Computed values

amorphous Al0.7Nd0.3O1.5 on monolayer WS2 by r2SCAN with hybrid band edges (remark: a learned potential made the glass; this method failed its lab check; 4f levels left out) → electron barrier 2.778 eV
PtSi on CdZnTe2(110) by r2SCAN with HSE06 band edges (remark: this method failed a lab check: a barrier's change between two contacts on one III–V crystal; this method failed a lab check: a barrier's change between two nitrides or other such compounds on Si or Ge) → electron barrier 0.63 eV, hole barrier 0.84 eV
Mo3Si (100)/Bi4Ge3O12 (100) interface by r2SCAN+rVV10 with HSE06 band edges (remark: this method failed a lab check: a barrier's change between two metals on one substrate) → electron barrier 1.67 eV
La/InAlAs2 (001) Schottky junction by r2SCAN with HSE06 band edges (remark: this method failed a lab check: a barrier's change between two contacts on one III–V crystal; this method failed a lab check: a barrier's change between two nitrides or other such compounds on Si or Ge) → electron barrier -0.01 eV
LiTl (100)/CrGeTe3 (0001) interface by r2SCAN+rVV10 with HSE06 band edges (remark: this method failed a lab check: a barrier's change between two metals on one substrate) → electron barrier 0.28 eV, hole barrier 0.28 eV
Cu (001)/berlinite-type AlPO4 (10−12) stack by r2SCAN+rVV10 with HSE06 band edges → electron barrier 3.06 eV
interface between a-Nb0.9Si0.1O2.45 and single-layer MoSe2 by r2SCAN with hybrid band edges (remark: a learned potential made the glass; this method failed its lab check) → electron barrier -0.124 eV
Sn (110)/Bi2In4S9 (001) interface by r2SCAN+rVV10 with HSE06 band edges (remark: this method failed a lab check: a barrier's change between two metals on one substrate) → electron barrier 0.54 eV
PdAs2 (111)/GeSb2Te4 (0001) interface by r2SCAN+rVV10 with HSE06 band edges (remark: this method failed a lab check: a barrier's change between two metals on one substrate) → electron barrier -0.09 eV, hole barrier 0.21 eV
single-layer PbI2 on a Sb (01-12) electrode by r2SCAN+rVV10 with HSE06 band edges (remark: this method failed a lab check: a barrier's change between two contacts, against spectra) → electron barrier -0.143 eV
single-layer Bi2Se3 on a ZrSiSe electrode by r2SCAN+rVV10 with HSE06 band edges (remark: this method failed a lab check: a barrier's change between two contacts, against spectra) → electron barrier -0.533 eV
interface between a-Ti0.8Nd0.2O1.9 and GaP by r2SCAN with hybrid band edges (remark: a learned potential made the glass; this method failed its lab check; 4f levels left out) → electron barrier 0.363 eV
single-layer BiOCl on a Ta2Se electrode by r2SCAN+rVV10 with HSE06 band edges (remark: this method failed a lab check: a barrier's change between two contacts, against spectra) → electron barrier -0.378 eV
single-layer PbI2 on a NiSi2 (110) electrode by r2SCAN+rVV10 with HSE06 band edges (remark: this method failed a lab check: a barrier's change between two contacts, against spectra) → electron barrier 0.179 eV
TaRu/ZnS (001) Schottky junction by r2SCAN with HSE06 band edges (remark: this method failed its lab check) → electron barrier 1.03 eV, hole barrier 2.33 eV
BaSi/In2AsP (001) Schottky junction by r2SCAN with HSE06 band edges (remark: this method failed its lab check) → electron barrier 0.27 eV, hole barrier 0.48 eV
Mg2Er on ZnO(000-1) by r2SCAN with HSE06 band edges (remark: this method failed its lab check; 4f levels left out) → electron barrier -0.18 eV
ScCu2Ga/AlGaSb2 (001) Schottky junction by r2SCAN with HSE06 band edges (remark: this method failed its lab check) → electron barrier 0.34 eV, hole barrier 0.50 eV
single-layer Bi2Te3 on an Y (0001) electrode by r2SCAN+rVV10 with HSE06 band edges (remark: the sheet didn't stay whole; this method failed a lab check: a barrier's change between two contacts, against spectra) → electron barrier -0.739 eV, hole barrier 1.177 eV
Mg2La/AlGaAs2 (001) Schottky junction by r2SCAN with HSE06 band edges (remark: this method failed its lab check) → electron barrier 0.43 eV, hole barrier 1.31 eV
R-3m Sb(0001) on I4/mcm TlInSe2(110) by r2SCAN+rVV10 with HSE06 band edges (remark: this method failed a lab check: a barrier's change between two metals on one substrate) → electron barrier 0.45 eV
single-layer BiOCl on a Cu (111) electrode by r2SCAN+rVV10 with HSE06 band edges (remark: this method failed a lab check: a barrier's change between two contacts, against spectra) → electron barrier -0.379 eV
TaCr2/Ga2AsSb (110) Schottky junction by r2SCAN with HSE06 band edges (remark: this method failed its lab check) → electron barrier 0.06 eV, hole barrier 0.35 eV
Fm-3m NiSi2(110) on R3c BiAlO3(11-20) by r2SCAN+rVV10 with HSE06 band edges (remark: this method failed a lab check: a barrier's change between two metals on one substrate) → electron barrier 0.47 eV
Li/InGaAs2 (001) Schottky junction by r2SCAN with HSE06 band edges (remark: this method failed a lab check: a barrier's change between two contacts on one III–V crystal; this method failed a lab check: a barrier's change between two nitrides or other such compounds on Si or Ge) → electron barrier -0.47 eV, hole barrier 0.98 eV
interface between a-Ti0.8Ta0.2O2.1 and Si by r2SCAN with hybrid band edges (remark: a learned potential made the glass; this method failed its lab check) → electron barrier 0.443 eV
TiSi/InAlP2 (110) Schottky junction by r2SCAN with HSE06 band edges (remark: this method failed a lab check: a barrier's change between two contacts on one III–V crystal; this method failed a lab check: a barrier's change between two nitrides or other such compounds on Si or Ge) → electron barrier 1.02 eV, hole barrier 1.21 eV
NbAs (001)/Ag2BaS2 (10-11) interface by r2SCAN+rVV10 with HSE06 band edges (remark: this method failed a lab check: a barrier's change between two metals on one substrate) → electron barrier 1.30 eV, hole barrier 0.69 eV
amorphous Ti0.9Zr0.1O2 on GaSb by r2SCAN with hybrid band edges (remark: a learned potential made the glass; this method failed its lab check) → electron barrier 0.649 eV
V2H/BAs (001) Schottky junction by r2SCAN with HSE06 band edges (remark: this method failed its lab check) → electron barrier 0.97 eV, hole barrier 0.79 eV
TiN/InGaAs2 (110) Schottky junction by r2SCAN with HSE06 band edges (remark: this method failed a lab check: a barrier's change between two contacts on one III–V crystal; this method failed a lab check: a barrier's change between two nitrides or other such compounds on Si or Ge) → electron barrier -0.23 eV
V on In2AsP(001) by r2SCAN with HSE06 band edges (remark: this method failed a lab check: a barrier's change between two contacts on one III–V crystal; this method failed a lab check: a barrier's change between two nitrides or other such compounds on Si or Ge) → electron barrier 0.15 eV, hole barrier 0.60 eV